Q: What does DFT-r2SCAN give for LaYCoCu (Amm2)?
A: The mean net atomic charge of La from Bader analysis is 1.07 e, the mean net atomic charge of Y from Bader analysis is 1.45 e, the mean net atomic charge of Co from Bader analysis is -1.29 e and the mean net atomic charge of Cu from Bader analysis is -1.24 e.

Q: What does DFT-r2SCAN give for Ga2O3 (Ia-3)?
A: The mean net atomic charge of Ga from Bader analysis is 2.00 e and the mean net atomic charge of O from Bader analysis is -1.33 e.

Task: estimate the r2SCAN+rVV10 result for orthorhombic Bi2 Ca1 K2 Zn1 (No. 72).
Answer: mean net atomic charge of K from Bader analysis 0.75 e, mean net atomic charge of Ca from Bader analysis 1.32 e, mean net atomic charge of Zn from Bader analysis 0.19 e and mean net atomic charge of Bi from Bader analysis -1.50 e

Task: estimate the DFT-r2SCAN result for cubic F6 Sc1 Tl3 (No. 225).
Answer: mean net atomic charge of Tl from Bader analysis 0.89 e, mean net atomic charge of Sc from Bader analysis 2.22 e and mean net atomic charge of F from Bader analysis -0.82 e